Calculated properties

crystal & space group & functional & result \\
\hline
ScRb6S4 & P63mc, hexagonal & r²SCAN+rVV10 & Sc 3d PDOS at EF (states/eV/Sc atom) 0.11; S 3p PDOS at EF (states/eV/S atom) 0.011 \\
CsLiO & Cmce & r²SCAN+rVV10 & shortest Li–O distance 1.91 Å; shortest Cs–O distance 2.98 Å \\
CuNi2Y & R-3m, rhombohedral & r²SCAN & real part of the dielectric function at 633 nm -4.8; imaginary dielectric function ε2(633 nm) 19 \\
FeCl2 & C2/m & r²SCAN+U+rVV10 & stiffness coefficient c11 75.2 GPa; stiffness coefficient c12 21.6 GPa; stiffness coefficient c13 10.4 GPa; stiffness coefficient c22 83.7 GPa; stiffness coefficient c23 9.9 GPa; stiffness coefficient c33 28.2 GPa \\
TiLiCsS3 & Cmcm, orthorhombic & r²SCAN & energy separation between the two highest valence bands 0.04 eV \\
AlGaIn2Te4 & C2, monoclinic & r²SCAN with spin–orbit coupling & valence-band spin splitting Δv 94 meV; conduction-band spin splitting 72 meV \\
W2BaTeO9 & P21, monoclinic & r²SCAN & stiffness coefficient c44 40.7 GPa; stiffness coefficient c55 30.9 GPa; stiffness coefficient c66 33.0 GPa; stiffness coefficient c15 0.8 GPa; stiffness coefficient c25 0.5 GPa; stiffness coefficient c35 -0.6 GPa \\
NaRbSiF6 & P312, trigonal & r²SCAN & CBM effective mass 0.62 m0 \\
Pt2MnO6 & P-31m, trigonal & r²SCAN & in-plane (ab) electron effective mass 1.5 m0; electron effective mass along c 0.67 m0 \\
RhPt2Zn6 & C2/m & r²SCAN & formation enthalpy -0.44 eV per atom \\
KAmN4H8 & C2/c, monoclinic & HSE06 & theoretical smallest direct gap 2.78 eV \\
Zr6C2N & P-31m & r²SCAN & shortest Zr–N distance 2.29 Å; shortest Zr–C distance 2.30 Å \\